Calculated properties

formula  symmetry  case  functional  strain normal to the (0001) plane [%]
ilmenite-type O3TiZn  R-3  biaxially strained by +3% in the (0001) plane  HSE06 hybrid DFT  -2.224
BaTiAs2O8  P-3  +1.5% biaxial strain in the (0001) plane  HSE06 hybrid DFT  -1.459
Ge2V  P6_222  biaxially strained by -2% in the (0001) plane  r2SCAN meta-GGA  0.763
HfLu2O6Sr  R-3  biaxially strained by -2% in the (0001) plane  HSE06 hybrid DFT  1.206
Sn2Te3  R-3m  +1.2% biaxial strain in the (0001) plane  r2SCAN+rVV10  -1.524
Zr3Se5Te  R3  -3% biaxial strain in the (0001) plane  r2SCAN+D3(BJ)  1.280
HgLaSSb  R-3m  biaxially strained by -2.4% in the (0001) plane  r2SCAN meta-GGA  1.681
GaInSSe  R3m  biaxially strained by +1.6% in the (0001) plane  HSE06+D3  -0.835